DFT results

compound; symmetry; case; theory; O off-site displacement [Å]
Ir; Fm-3m, cubic; pair formed by an off-center O_Ir substitutional defect and an interstitial H atom, 108-atom host supercell, solutes separated by 2.13 Å, no host atom adjacent to both, 2 iridium atoms around H and 3 around O; r2SCAN meta-GGA; 1.17